rigid-ion Morse (force field) run on Mg2Zn3O5 (Imm2), under uniaxial strain of +2% in the [100] direction finished: strain energy = 1.227 meV/atom, longitudinal stress in uniaxial tension (+) or compression (−) = 1.605 GPa